BaAu2Sb2 [P21/m], (11-2) surface, ending in Au over Sb; r²SCAN+rVV10; average surface stress (fxx + fyy)/2 (positive in tension): 0.7 N/m
rutile SnO2(1 0 0), top layer O, then Sn; r²SCAN; average surface stress (fxx + fyy)/2 (positive in tension): 1.9 N/m
Zr-Ti-Bi compound Zr6TiBi2 [P-62m], (10-10) slab, top layer Zr, then Bi; r²SCAN; outward relaxation of surface Zr atoms relative to the slab center: -0.32 Å
m-ZrO2, substitutional Cl impurity at the O site neighboring interstitial O; r²SCAN; association energy ((Cl_O-O_i)^1+ formed from Cl_O^1+ + O_i^0, positive if bound): 0.26 eV; association energy ((Cl_O-O_i)^1- formed from Cl_O^1+ + O_i^2-, positive if bound): 0.90 eV; association energy ((Cl_O-O_i)^2- formed from Cl_O^0 + O_i^2-, positive if bound): 0.67 eV
CsTmZnSe3 (cesium thulium zinc selenide) [Cmcm], Tm-on-Cs antisite defect, at the allowed chemical potentials that minimize its formation energy; r²SCAN+rVV10 with HSE06 band edges (remark: further charges may be stable); formation energy in the +2 charge state with the Fermi level at the valence band maximum: -0.41 eV; formation energy in the +1 charge state with the Fermi level at the valence band maximum: 1.81 eV; formation energy in the 0 charge state with the Fermi level at the valence band maximum: 4.25 eV; formation energy in the -1 charge state with the Fermi level at the valence band maximum: 6.16 eV; formation energy in the -2 charge state with the Fermi level at the valence band maximum: 8.87 eV
ZnAu2F8 (zinc gold fluoride) [P21/c], substitutional Al impurity at the Zn site; r²SCAN with HSE06 band edges (remark: further charges may be stable); number of unpaired electrons in the +1 charge state: 0.00; number of unpaired electrons in the 0 charge state: 1
high-temperature GeS2, Ge vacancy, 4e position (0.34, 0.5, 0.7), grown under conditions most conducive to this defect; r²SCAN+rVV10 with HSE06 band edges (remark: further charges may be stable); formation energy in the -4 charge state with the Fermi level at the valence band maximum: 13.85 eV
Sc6WO12 [R-3], interstitial H; DD-RSH-CAM; (0/1+) thermodynamic transition level above the valence band edge: 4.23 eV; (0/1+) thermodynamic transition level below the conduction band edge: 1.43 eV; (1−/0) thermodynamic transition level above the valence band edge: 4.89 eV; (1−/0) thermodynamic transition level below the conduction band edge: 0.77 eV
Cs2I4O11 [P21/c], Na on Cs's site, site 4e at 0.12 0.25 0.06, in equilibrium with the phases into which the crystal would decompose; r²SCAN with HSE06 band edges; formation energy in the 0 charge state with the Fermi level at the valence band maximum: 0.82 eV; formation energy in the -1 charge state with the Fermi level at the valence band maximum: 4.11 eV; formation energy in the -2 charge state with the Fermi level at the valence band maximum: 6.71 eV
211 MAX phase Nb2AlC, isolated S solute atom; r²SCAN (remark: it replaces Al); ΔH_sol at saturation: 2.34 eV; volume change: -2.5 Å³ per solute atom
Be1 P4 Si2 Zn1 [I-4], substitutional Li impurity at the Zn site, at the allowed chemical potentials that minimize its formation energy; r²SCAN with HSE06 band edges; formation energy in the 0 charge state with the Fermi level at the valence band maximum: 1.59 eV; formation energy in the -1 charge state with the Fermi level at the valence band maximum: 1.66 eV
Ir3Si5 (iridium silicide) [P21/c], H interstitial; r²SCAN with HSE06 band edges; (1−/1+) thermodynamic transition level above the valence band edge: 1.28 eV; (1−/1+) thermodynamic transition level below the conduction band edge: 0.22 eV
Ca2MnFeO5 [Pnma], (001) surface, ending in 2 O over O; r²SCAN+U; outward relaxation of surface O atoms relative to the slab center: -0.21 Å
ordered Hf0.25Zr0.75O2(1 0 -2) [P-1], top layer 4 O, then 2 O, from the bulk band edges; r²SCAN; ionisation energy: 6.2 eV
MgSc2S4 thiospinel, S vacancy; DD-RSH-CAM (remark: further charges may be stable); (0/2+) thermodynamic transition level above the valence band edge: 2.65 eV; (0/2+) thermodynamic transition level below the conduction band edge: 0.59 eV
2H-WSe2, substitutional Mo impurity at the W site neighboring a substitutional N impurity at the Se site; r²SCAN; association energy ((Mo_W-N_Se)^0 formed from Mo_W^0 + N_Se^0, positive if bound): -0.10 eV; association energy ((Mo_W-N_Se)^1- formed from Mo_W^0 + N_Se^1-, positive if bound): -0.11 eV
Y5Si4 (yttrium silicide) [Pnma], dilute substitutional B impurity at the Si site; r²SCAN (remark: with a chemical potential of -1.37 eV for the replaced atom); heat of solution with respect to the pure elemental solute: 0.15 eV
Y2Ag3BiS6 (yttrium silver bismuth sulfide) [C2/m], (2 0 -1) slab, top layer half a layer of Ag, then Ag and 3 S, from the bulk band edges; HSE06; ionisation energy: 4.8 eV
La6WO12 (lanthanum tungsten oxide) [R-3], (0001) slab, top layer 3 O, then 3 O and 3 La, from the bulk band edges; HSE06; ionisation energy: 6.4 eV
Ge2 S3 [Pnma], substitutional Br impurity at the S site, 4c position, (x, y, z) = (0.18, 0.25, -0.0), growth chemical potentials minimizing the defect's E_form; r²SCAN+rVV10 with HSE06 band edges (remark: further charges may be stable); formation energy in the +1 charge state with the Fermi level at the valence band maximum: -0.09 eV
K-Ag-Bi compound K2AgBi [Cmcm], (1 1 0) slab, top layer K, then Bi, from the bulk band edges; HSE06; ionisation energy: 2.8 eV
Ca10 O24 P6 Se1(01-11) [P-3], top layer half a layer of O, then half a layer of Ca, half a layer of O and O, from the bulk band edges; HSE06; conduction band minimum below the vacuum level: 0.4 eV
MgGa4O7 (magnesium gallium oxide) [C2/c], H interstitial, at the allowed chemical potentials that minimize its formation energy; r²SCAN with HSE06 band edges; formation energy in the +1 charge state with the Fermi level at the valence band maximum: -2.23 eV; formation energy in the -1 charge state with the Fermi level at the valence band maximum: 6.11 eV
B6 Ca2 O11 [P21/c]; r²SCAN; E above hull: 0.0 meV/atom; E_coh: 6.68 eV per atom; calculated density: 2.89 g/cm3